First-principles data

| Compound | Symmetry | System | Theory | Result |
|---|---|---|---|---|
| orthorhombic NbOS | Cmmm | at 8 GPa | PBE | cell parameter a 6.670 angstrom; b-axis lattice constant 8.488 angstrom; c 3.166 angstrom; crystallographic density Dx 5.224 g/cm^3; average distance from each atom to its closest neighbor 2.163 angstrom; avg. 1NN shell distance (Nb site) 2.041 angstrom |
| ThAsSe | P4/nmm | - | PBEsol | density of states within about 0.2 eV of the Fermi energy 0.370 states/eV per atom |
| hexagonal ordered W₀.₅Mo₀.₅S₂ | P-6m2 | -2% uniaxial strain along [11-20] | PET-OMAD-S+D3(BJ) (machine-learned potential) | volume per atom 16.2 Å3/atom |
| monoclinic W₂TiTa | P2/m | - | SevenNet-0 (machine-learned potential) | minimum optical phonon frequency ω_min at the Γ point (imaginary modes negative) 62.54 cm-1 |